When a Zn atom (bonded to 4 O; to 5 O without the defect; 2.41 Å from the defect) at interstitial H (charge -1; as a hydroxyl; nearest metals Zn at 2.4 Å, Ga at 2.7 Å, In at 2.8 Å, In at 2.9 Å and Zn at 3.3 Å) in InGaZnO₄ (amorphous) is calculated with LAK on r2SCAN geometries (remark: such values missed their lab check; a learned potential made the glass; metals trap two of the electrons, and in HSE06 such forms are almost never as stable as charge +1; includes a lasting rearrangement of the glass), the quadrupole coupling C_Q of ⁶⁷Zn is 27.8 MHz.